| crystal | case | method | remark | result |
|---|---|---|---|---|
| clean GaN(10-10) | Br atom (bonded to H, and to Ga of the surface) of intact adsorbed HBr, adsorbate coverage of 1.01 per nm² | HSE06 ΔSCF on r²SCAN+rVV10 geometries | its lab check passed, but had no case like this; at best metastable, as a reacted form is lower | Br 3d5/2 core-level binding energy (CLBE, from the surface's pre-adsorption vacuum level, aligned to one measured peak) 76.65 eV |
| clean Cu(111) | Br atom (bonded to 3 Cu of the surface; one of 3 alike) of reacted SbBr3 (split into Sb (on Cu) and 3 × Br (on Cu)), adsorbate coverage of 1.14 per nm² | RPBE ΔSCF on r²SCAN+rVV10 geometries | its lab check passed, but had no case like this; other products may be lower | Br 3d5/2 core-level binding energy relative to EF (calibrated against one experimental peak) 68.79 eV |